Calculated properties

We ran r²SCAN+rVV10 on an F atom (bonded to Ga of the surface) of reacted SF6 (split into F3S (with no bond to the surface), F (on In), F (on As) and F (on Ga)) on pristine In0.5Ga0.5As (110) facet (surface concentration Γ = 0.69 nm⁻²) (remark: the alloy is an ordered stand-in; other products may be lower) and found that its bond length F-Ga (to the surface) is 1.87 Å and its height above the adsorbate-free surface's top heavy atom is 1.0 Å.

When the F_i–F_i pair in gallium mononitride (GaN) (defect charge -1, Cs point symmetry) is calculated with HSE06 at r²SCAN's lattice, the bond length F-Ga (the shortest at the defect) is 1.919 Å and the bond length F-Ga (the 2nd shortest at the defect) is 1.930 Å.